First-principles data

We ran r2SCAN+rVV10 on a surface Ge atom (bonded to 2 Si and Ge, and to Ti of the adsorbate; 0.3 Å below the adsorbate-free surface's top heavy atom; one of 2 alike) beside reacted TiCl4 (split into Cl3Ti (on Ge and Si) and Cl (on Si)) on adsorbate-free (100) surface of Si0.5Ge0.5 with p(2×2)-ordered tilted dimers (0.82 nm⁻² coverage) (remark: one random arrangement of the alloy; other products may be lower) and found that its shortest Ge–Si bond is 2.43 Å, its length of the longest germanium–silicon bond is 2.49 Å, its germanium–germanium bond length is 2.51 Å and its germanium–titanium bond distance to the adsorbate is 2.67 Å.